Task: estimate the r2SCAN+U result for the Ni3Fe4(PO4)6(0 1 -1) surface (P-1) (top layer O (out of NiO2), then NiO (out of NiO2) and PO2).
Answer: outward relaxation of surface O atoms relative to the slab center -0.06 Å

Task: estimate the DFT-r2SCAN result for the zircon-type GdVO4(1 0 1) surface (top layer Gd, then 2 O).
Answer: outward relaxation of surface Gd atoms relative to the slab center -0.34 Å

Q: What does r2SCAN+rVV10 give for the (010) surface of CaY4Bi5 (Immm) (ending in CaY4Bi5 over CaY4Bi5)?
A: The outward relaxation of surface Ca atoms relative to the slab center is 0.09 Å and the outward relaxation of surface Bi atoms relative to the slab center is 0.16 Å.

Task: estimate the DFT-r2SCAN result for the (10-14) surface of SrGaGe (P63/mmc) (ending in GaGe over GaGe and 4 Sr).
Answer: outward relaxation of surface Ge atoms relative to the slab center -0.18 Å and outward relaxation of surface Ga atoms relative to the slab center -0.29 Å

Task: estimate the DFT-r2SCAN result for the thiospinel MnSc2S4(1 1 0) surface (top layer half a plane of S, then half a plane of Sc, half a plane of S and MnScS2).
Answer: outward relaxation of surface S atoms relative to the slab center 0.07 Å

Task: estimate the DFT-r2SCAN result for the (101) surface of MnCu3 (I4/mmm) (ending in half a plane of Cu over Cu and Mn).
Answer: outward relaxation of surface Cu atoms relative to the slab center -0.18 Å

Q: What does r2SCAN+rVV10 give for the tetradymite-type Sb2Te2Se(01-111) surface (R-3m) (top layer Te, then Sb)?
A: The outward relaxation of surface Te atoms relative to the slab center is -0.05 Å.

Q: What does r2SCAN+U give for the FeCrF5(1 -1 3) surface (P-1) (top layer F, then FeCrF3)?
A: The outward relaxation of surface F atoms relative to the slab center is 0.15 Å.

Task: estimate the r2SCAN+rVV10 result for the TaS3(2 0 -1) surface (C2/m) (top layer S, then S and Ta).
Answer: outward relaxation of surface S atoms relative to the slab center 0.04 Å

Q: What does r2SCAN+rVV10 give for the Sb4As2Se3(1 0 1) surface (C2/m) (top layer SbAs (out of Sb4As2Se3), then Sb3AsSe3 (out of Sb4As2Se3) and Sb4As2Se3)?
A: The outward relaxation of surface As atoms relative to the slab center is -0.10 Å and the outward relaxation of surface Sb atoms relative to the slab center is -0.32 Å.

Q: What does DFT-r2SCAN give for the ZrIr2(3 1 1) surface (Fd-3m) (top layer half a plane of Ir, then Zr)?
A: The outward relaxation of surface Ir atoms relative to the slab center is -0.54 Å.

Q: What does DFT-r2SCAN give for the (0001) surface of La6MoO12 (R-3) (ending in 3 O over 3 O and 3 La)?
A: The outward relaxation of surface O atoms relative to the slab center is -0.14 Å.

Q: What does r2SCAN+rVV10 give for the (110) surface of C8H24Cl4N2Pb (Cmc21) (ending in half a plane of H over H (out of 3 H), H (out of H2Cl), C, C (out of CCl), half a plane of H, H, half a plane of H, half a plane of H, C, Cl (out of CCl), C, H, HCl (out of H2Cl), 2 H (out of 3 H), half a plane of H and Pb)?
A: The outward relaxation of surface H atoms relative to the slab center is -0.33 Å.

Q: What does DFT-r2SCAN give for the NaYO2(0 0 1) surface (C2/c) (top layer O, then NaY)?
A: The outward relaxation of surface O atoms relative to the slab center is -0.11 Å.

Q: What does DFT-r2SCAN give for the Pd2P2O7(1 0 0) surface (C2/c) (top layer half a plane of Pd, then O)?
A: The outward relaxation of surface Pd atoms relative to the slab center is -0.67 Å.

Q: What does DFT-r2SCAN give for the LiB6C(0 1 0) surface (Amm2) (top layer Li, then 2 B)?
A: The outward relaxation of surface Li atoms relative to the slab center is 0.16 Å.

Q: What does DFT-r2SCAN give for the (0001) surface of BiRhGeO6 (P-31c) (ending in half a plane of Bi over 3 O)?
A: The outward relaxation of surface Bi atoms relative to the slab center is -0.33 Å.

Task: estimate the DFT-r2SCAN result for the Ba8CuIn2(2 0 1) surface (C2/m) (top layer Ba, then Ba and Ba).
Answer: outward relaxation of surface Ba atoms relative to the slab center -0.07 Å

Task: estimate the DFT-r2SCAN result for the Hf2Al4C5(0001) surface (R-3m) (top layer Al, then C).
Answer: outward relaxation of surface Al atoms relative to the slab center -0.09 Å

Task: estimate the r2SCAN+rVV10 result for the Sb(1 1 0) surface (Pm-3m) (top layer half a plane of Sb, then Sb).
Answer: outward relaxation of surface Sb atoms relative to the slab center -0.17 Å

Task: estimate the r2SCAN+rVV10 result for the Ag3TaTe4(1 1 0) surface (P-43m) (top layer half a plane of Ag2Te2, then AgTaTe2).
Answer: outward relaxation of surface Te atoms relative to the slab center 0.01 Å and outward relaxation of surface Ag atoms relative to the slab center -0.47 Å

Q: What does r2SCAN+rVV10 give for the orthorhombic PdS2(0 0 1) surface (top layer S, then Pd)?
A: The outward relaxation of surface S atoms relative to the slab center is 0.02 Å.

Task: estimate the DFT-r2SCAN result for the Y3Si2O8Cl(0 1 0) surface (Pnma) (top layer half a plane of YCl, then O).
Answer: outward relaxation of surface Y atoms relative to the slab center -0.38 Å and outward relaxation of surface Cl atoms relative to the slab center 0.84 Å

Task: estimate the DFT-r2SCAN result for the Sc2MgPd4Al(1 0 1) surface (P4/mmm) (top layer half a plane of MgAl, then 2 Pd).
Answer: outward relaxation of surface Mg atoms relative to the slab center -0.01 Å and outward relaxation of surface Al atoms relative to the slab center -0.33 Å

Task: estimate the DFT-r2SCAN result for the Bi3TaO7(0 1 0) surface (C222_1) (top layer O (out of 4 O), then 2 Bi, 3 O (out of 4 O) and 2 O).
Answer: outward relaxation of surface O atoms relative to the slab center -0.50 Å

Task: estimate the DFT-r2SCAN result for the RbCuCl3(1 0 0) surface (C2/c) (top layer RbCl, then Cl).
Answer: outward relaxation of surface Cl atoms relative to the slab center 0.00 Å and outward relaxation of surface Rb atoms relative to the slab center -0.29 Å

Q: What does DFT-r2SCAN give for the NaNd2OsO6(0 1 0) surface (P2_1/c) (top layer O, then O)?
A: The outward relaxation of surface O atoms relative to the slab center is -0.18 Å.

Q: What does r2SCAN+rVV10 give for the C14H20CoCuN4O12(-1 1 1) surface (P-1) (top layer H, then H and O)?
A: The outward relaxation of surface H atoms relative to the slab center is 0.09 Å.

Task: estimate the DFT-r2SCAN result for the Ag4Bi2O5(1 0 0) surface (Pnna) (top layer O, then Ag).
Answer: outward relaxation of surface O atoms relative to the slab center -0.01 Å

Q: What does DFT-r2SCAN give for the Ti6CO3N2(1 0 0) surface (C2/m) (top layer Ti, then TiON)?
A: The outward relaxation of surface Ti atoms relative to the slab center is -0.22 Å.

Q: What does r2SCAN+rVV10 give for the Ba2ZnAs2(0 1 1) surface (Ibam) (top layer As, then Ba)?
A: The outward relaxation of surface As atoms relative to the slab center is -0.01 Å.

Task: estimate the DFT-r2SCAN result for the BaAl(BO3)F2(10-10) surface (P-62c) (top layer half a plane of Ba, then O).
Answer: outward relaxation of surface Ba atoms relative to the slab center -0.19 Å